Simulation summary

crystal; space group; system; method; remark; log10 of the vacancy concentration per host atom required to trap 50% of the Cl at 100 °C; log10 of the vacancy concentration per host atom required to trap 50% of the Cl at 400 °C; log10 of the vacancy concentration per host atom required to trap 50% of the Cl at 800 °C
hexagonal NbB2; P6/mmm; Cl at a vacancy trap on the Nb sublattice; r2SCAN; "not checked against measurements; the real crystal is probably full of vacancies, unlike this ideal one; the small cell strains the interstitial, raising its energy"; -69.5; -39.1; -25.0